At the LDA level, CdInF3 [Pm-3m] shows a harmonic mean of the directional hole effective masses of 1.749 m_0. According to r2SCAN+D3(BJ)-ATM, CsIrSe2 [P-3m1] has a harmonic mean of the directional hole effective masses of 0.869 m_0. According to r2SCAN, ZnMg2PbSe4 [Pm] has a harmonic mean of the directional hole effective masses of 0.720 m_0. According to rev-vdW-DF2, InTl2KF4 [Pm] (remark: doubtful: it relaxed to a cell whose proportions differ from the given one's by over 8%) has a harmonic mean of the directional hole effective masses of 1.072 m_0. At the rVV10 level, CaGeCl4 [C2/m] shows a harmonic mean of the directional hole effective masses of 1.159 m_0, a shear modulus (VRH average) of 10.38 GPa, an E_VRH of 26.71 GPa and a VRH Poisson's ratio of 0.286. At the PBEsol+SOC level, LaTeF [P63/mmc] shows a harmonic mean of the directional hole effective masses of 0.320 m_0. At the LDA level, Mg2Zn2SnPbO8 [C2/m] (remark: doubtful) shows a harmonic mean of the directional hole effective masses of 0.855 m_0. According to LAK, ordered PbSe0.8Te0.2 [R-3m] (remark: doubtful) has a harmonic mean of the directional hole effective masses of 0.160 m_0. According to PBEsol, PtLi2S2 [Cmc21] has a harmonic mean of the directional hole effective masses of 0.912 m_0, a shear modulus (VRH average) of 13.82 GPa, an E_VRH of 37.86 GPa, a VRH Poisson's ratio of 0.370 and a longitudinal wave speed cL in a polycrystal of 3.435 km/s. According to TASK, ZnSiO3 [R3c] has a harmonic mean of the directional hole effective masses of 1.892 m_0. At the r2SCAN level, ordered ZnSnP1.5Sb0.5 [C2] shows a harmonic mean of the directional hole effective masses of 0.134 m_0. According to LDA, VLiBeO4 [I-4] (remark: doubtful) has a harmonic mean of the directional hole effective masses of 4.833 m_0. At the PBEsol+D3(BJ) level, ordered Mg0.75Hg0.25S [P-43m] (remark: doubtful) shows a harmonic mean of the directional hole effective masses of 0.527 m_0. At the HSE06+D3(BJ) level, BiP3S2Te4 [R3m] (remark: doubtful: the gap is so narrow that the bands may be inverted) shows a harmonic mean of the directional hole effective masses of 0.106 m_0. According to PBEsol, Al2InNP2 [I-4m2] has a harmonic mean of the directional hole effective masses of 0.181 m_0, a shear modulus (VRH average) of 44.04 GPa, an E_VRH of 114.9 GPa, a C11 of 177.1 GPa and a C12 of 68.28 GPa. At the r2SCAN+rVV10 level, Pt2HfS3Se3 [P3m1] shows a harmonic mean of the directional hole effective masses of 0.356 m_0.